r²SCAN+U gives monoclinic MnH2CPO6 (C2/m) a mean atomic volume of 11 Å3/atom.
DFT (r2SCAN) gives henmilite (Ca2Cu[B(OH)4]2(OH)4) (P-1) a mean atomic volume of 8 Å3/atom.